[r²SCAN] Nb₂W₃Mo (Imma): plasma frequency = 7.15 eV, root-mean-square Fermi velocity = 8.62 ×10⁵ m/s, λ × ρ0 = 8.68 ×10⁻¹⁶ Ω m², lowest Drude plasma frequency = 6.89 eV, maximum plasma frequency = 7.48 eV, ρλ along the most favorable axis = 8.04 ×10⁻¹⁶ Ω m²
[r²SCAN] Ba₃Rh₂Al₃ (Pnma): plasma frequency = 1.69 eV, root-mean-square Fermi velocity = 2.49 ×10⁵ m/s, λ × ρ0 = 46.0 ×10⁻¹⁶ Ω m², lowest Drude plasma frequency = 1.14 eV, maximum plasma frequency = 2.04 eV, ρλ along the most favorable axis = 33.4 ×10⁻¹⁶ Ω m²
[r²SCAN] CaAg₅In₇ (Imm2): plasma frequency = 4.83 eV, root-mean-square Fermi velocity = 8.13 ×10⁵ m/s, λ × ρ0 = 18.4 ×10⁻¹⁶ Ω m², lowest Drude plasma frequency = 4.79 eV, maximum plasma frequency = 4.87 eV, ρλ along the most favorable axis = 17.8 ×10⁻¹⁶ Ω m²
[r²SCAN] Nb2Co3Rh3 (Pmmm): plasma frequency = 4.13 eV, root-mean-square Fermi velocity = 4.05 ×10⁵ m/s, λ × ρ0 = 13.1 ×10⁻¹⁶ Ω m², lowest Drude plasma frequency = 3.44 eV, maximum plasma frequency = 4.44 eV, ρλ along the most favorable axis = 11.1 ×10⁻¹⁶ Ω m²
[r²SCAN] Ti₅Ta₅Ge₆ (Amm2): plasma frequency = 2.49 eV, root-mean-square Fermi velocity = 2.40 ×10⁵ m/s, λ × ρ0 = 20.7 ×10⁻¹⁶ Ω m², lowest Drude plasma frequency = 1.54 eV, maximum plasma frequency = 3.64 eV, ρλ along the most favorable axis = 10.7 ×10⁻¹⁶ Ω m²
[r²SCAN] Ta₃SiN (Cmcm): plasma frequency = 3.83 eV, root-mean-square Fermi velocity = 4.95 ×10⁵ m/s, λ × ρ0 = 17.8 ×10⁻¹⁶ Ω m², lowest Drude plasma frequency = 2.56 eV, maximum plasma frequency = 5.14 eV, ρλ along the most favorable axis = 10.8 ×10⁻¹⁶ Ω m²
[r²SCAN] Y₃Ag₂Zn (P4/mmm): plasma frequency = 3.98 eV, root-mean-square Fermi velocity = 4.73 ×10⁵ m/s, λ × ρ0 = 15.3 ×10⁻¹⁶ Ω m², lowest Drude plasma frequency = 3.78 eV, maximum plasma frequency = 4.07 eV, ρλ along the most favorable axis = 14.7 ×10⁻¹⁶ Ω m²
[r²SCAN] ZrAuAl₂ (Cmcm): plasma frequency = 3.75 eV, root-mean-square Fermi velocity = 4.04 ×10⁵ m/s, λ × ρ0 = 15.9 ×10⁻¹⁶ Ω m², lowest Drude plasma frequency = 3.46 eV, maximum plasma frequency = 4.06 eV, ρλ along the most favorable axis = 13.2 ×10⁻¹⁶ Ω m²
[r2SCAN+rVV10] NiGeTe4 (P2/m): plasma frequency = 3.78 eV, root-mean-square Fermi velocity = 4.90 ×10⁵ m/s, λ × ρ0 = 18.1 ×10⁻¹⁶ Ω m², lowest Drude plasma frequency = 3.63 eV, maximum plasma frequency = 3.99 eV, ρλ along the most favorable axis = 16.1 ×10⁻¹⁶ Ω m²
[r²SCAN] Zr₄TiRu₅ (P4/mmm): plasma frequency = 4.51 eV, root-mean-square Fermi velocity = 7.26 ×10⁵ m/s, λ × ρ0 = 18.0 ×10⁻¹⁶ Ω m², lowest Drude plasma frequency = 4.28 eV, maximum plasma frequency = 4.62 eV, ρλ along the most favorable axis = 17.3 ×10⁻¹⁶ Ω m²
[r2SCAN+rVV10] Na₂YPaTe₄ (P2/m): plasma frequency = 0.93 eV, root-mean-square Fermi velocity = 2.15 ×10⁵ m/s, λ × ρ0 = 127 ×10⁻¹⁶ Ω m², lowest Drude plasma frequency = 0.38 eV, maximum plasma frequency = 1.33 eV, ρλ along the most favorable axis = 67.2 ×10⁻¹⁶ Ω m²
[r²SCAN] Pt₉CuSn₂ (P4/mmm): plasma frequency = 3.67 eV, root-mean-square Fermi velocity = 3.17 ×10⁵ m/s, λ × ρ0 = 12.7 ×10⁻¹⁶ Ω m², lowest Drude plasma frequency = 2.73 eV, maximum plasma frequency = 4.05 eV, ρλ along the most favorable axis = 10.6 ×10⁻¹⁶ Ω m²